First-principles data

DFT-r2SCAN gives a (110)-oriented C3 Hf1 Nb1 Ti1 surface in I4mm (4.5 Å film) a D(E) averaged from about 0.2 eV below to about 0.2 eV above E<sub>F</sub> of 0.279 states/eV per atom.
DFT-HSE06 gives a (100)-oriented Ga1 Ge1 Mn1 surface in I4/mmm (7.8 Å film) (remark: doubtful) a DOS spin polarization near E<sub>F</sub> of -24.35 %.
DFT-PBEsol predicts that a (110)-oriented Au3 V2 surface in P4/nmm (4.6 Å film) (remark: not the ground state) has a mean nearest-neighbour (NN) spacing of 2.541 Å, a distance between the top and bottom atomic planes of the slab of 2.684 Å and a closest atom–atom distance of 2.155 Å.
r2SCAN+SOC gives Au2 In1 Zr3 in P4/mmm a D(E) averaged from about 0.2 eV below to about 0.2 eV above E<sub>F</sub> of 0.848 states/eV per atom.
DFT-PBEsol gives a neutral missing aluminum atom in Al1 Pd3 in I4/mcm (32-atom cell, Al-rich) a ΔE<sub>f</sub> of 4.05 eV.
DFT-r2SCAN gives a neutral Al vacancy (next to 9 Al and 3 Zn) in Zn2Ga3Al6 in R-3m (44-atom cell, from the pure elements) a ΔE<sub>f</sub> of 0.70 eV.
DFT-PBEsol gives a (11-20)-oriented Al1 C1 Cr1 Ta1 surface in P-6m2 (4.5 Å film) a D(E) averaged from about 0.2 eV below to about 0.2 eV above E<sub>F</sub> of 0.666 states/eV per atom, a DOS spin polarization near E<sub>F</sub> of 1.78 % and a maximum local spin moment of 0.160 Bohr magnetons.
SCAN gives Au1 Li1 S2 in C2/m a calculated min. direct gap of 1.282 eV.
LC-ωPBE predicts that a copper atom occupying an aluminum lattice site in rhombohedral BiAlO<sub>3</sub> (1 in 8) has a calculated energy separation between the highest filled and lowest empty states of 6.607 eV, a total spin magnetic moment of the cell of 2 Bohr magnetons and a maximum local spin moment of 1.073 Bohr magnetons.
DFT-r2SCAN predicts that scandium arsenide in Cmcm has an a-axis length of 3.868 Å, a unit cell dimension b of 6.696 Å, a unit cell dimension c of 12.92 Å, a mass density of 4.759 g/cc, a mean nearest-neighbour (NN) spacing of 2.743 Å and a mean separation ⟨d⟩ between scandium and its 6 closest neighbors of 2.756 Å.
PET-OMAD-S (machine-learned potential) gives Hf2In4Ga in P4/mbm a volume per atom of 21.7 Å³/atom.
DFT-r2SCAN gives a neutral Se vacancy (8-fold site) in CsCu4Se3 in P4/mmm (32-atom cell) an average outward displacement of the defect's nearest neighbors of -0.454 Å and a greatest distance moved by any host atom of 0.961 Å.
r2SCAN+D4 predicts that Ca1 Cu2 In1 in Pmma has a D(E) averaged from about 0.4 eV below to about 0.4 eV above E<sub>F</sub> of 0.367 states/eV per atom.
DFT-r2SCAN predicts that a neutral missing magnesium atom in Ir1 Mg2 Si2 in P4/mbm (40-atom cell) has a D(E) averaged from about 0.4 eV below to about 0.4 eV above E<sub>F</sub> of 0.226 states/eV per atom.
HSE06+D3(BJ) predicts that Pt5PdTe12 in C2/m has a D(E) averaged from about 0.4 eV below to about 0.4 eV above E<sub>F</sub> of 0.284 states/eV per atom.
DFT (LDA) predicts that a neutral missing selenium atom in Pb4 S3 Se1 in P-1 (32-atom cell) has a calculated energy separation between the highest filled and lowest empty states of 0.108 eV.
DFT-PBEsol gives the (0001) surface of Ru2IrO6 in P-3m1 (8.2 Å film) a vacuum work function of 5.36 eV.
DFT-r2SCAN predicts that Co6 P6 Ti1 Zr2 in Fmmm has a calculated E<sub>g</sub> of 0.00 eV.
DFT-r2SCAN predicts that the (110) surface of TaMo3 in Fm-3m (6.7 Å film) has a D(E) averaged from about 0.2 eV below to about 0.2 eV above E<sub>F</sub> of 1.024 states/eV per atom.
DFT-HSE06 gives a (010)-oriented Al2 As5 B2 In1 surface in Cm (5.6 Å film) an EA of 4.78 eV.
DFT-PBEsol gives neutral gallium on the arsenic site in As1 Ga2 N1 in R3m (28-atom cell, from the pure elements) a ΔE<sub>f</sub> of 0.82 eV.
DFT-PBEsol gives a thin (100)-oriented layer of B2 Ir1 Ni3 (about 11 Å thick ({111} on the underlying cubic axes)) a vacuum work function of 5.21 eV.
SG4 predicts that a thin (110)-oriented layer of Ni1 Pt2 Y3 (about 12 Å thick ({110} on the underlying cubic axes)) has a calculated E<sub>g</sub> of 0.00 eV.
DFT-PBEsol predicts that the (10-10) surface of Sc2ZrO in P63/mmc (10.9 Å film) has a surface formation energy of 1.74 J/m^2.
DFT-HSE06 predicts that a (100)-oriented Ge2 Ni1 Ti1 surface in P4/nmm (3.7 Å film) has a vacuum work function of 4.61 eV.
OFR2 gives Y5Si3 in P63/mcm a D(E) averaged from about 0.4 eV below to about 0.4 eV above E<sub>F</sub> of 0.619 states/eV per atom.
TM predicts that a (110)-oriented lead diselenide surface in Pa-3 (5.1 Å film) has an EA of 3.48 eV.
DFT-HSE06 gives Al5 Cu1 Pt1 Sr1 in Imm2 a D(E) averaged from about 0.2 eV below to about 0.2 eV above E<sub>F</sub> of 0.231 states/eV per atom.
optB88-vdW gives a thin (001)-oriented layer of Ba4 P1 Pt1 (about 10 Å thick (on the ordered crystal's own axes), with Au for the outermost Pt) a vacuum work function of 2.53 eV.
DFT-PBEsol predicts that a titanium atom occupying a manganese lattice site in Cu2 In1 Mn1 in Fm-3m (1 in 8) has a D(E) averaged from about 0.4 eV below to about 0.4 eV above E<sub>F</sub> of 0.439 states/eV per atom, a DOS spin polarization near E<sub>F</sub> of 1.55 % and a maximum local spin moment of 3.636 Bohr magnetons.
r2SCAN+D3(BJ)+SOC gives a freestanding sheet of CdI2-type vanadium(II) bromide (1 layer) (remark: not the ground state) a net magnetization of 1.00 μB per atom.
DFT-PBEsol gives neutral gallium on the indium site (site 1 of 2) in Al3 Ga3 In2 P8 in Pm (32-atom cell, from the pure elements) a ΔE<sub>f</sub> of -0.42 eV.